Simulation summary

formula & case & method & remark & result \\
\hline
Ru_Al at the CSL interface between NiAl(110) and bcc Ta(110) & areal solute density 1/0.70 nm⁻², commensurate 2:3 surface cells, θ = 0°, ε(Ta) = 0.1%, 0.1% & RPBE & not checked against measurements; an idealized interface, with no sites tried inside the Ta & segregation energy from a substitutional site in bulk NiAl (negative if bound) (most stable site) -1.00 eV \\
Mn substituting for Al at the Σ9 (221)[1-10] symmetric tilt grain boundary in CsCl-type NiAl & substituting for Al 0.2 Å from the boundary plane, one solute atom per 0.74 nm² & r2SCAN meta-GGA & not checked against measurements & segregation energy from a substitutional site in bulk NiAl (negative if bound) 0.01 eV \\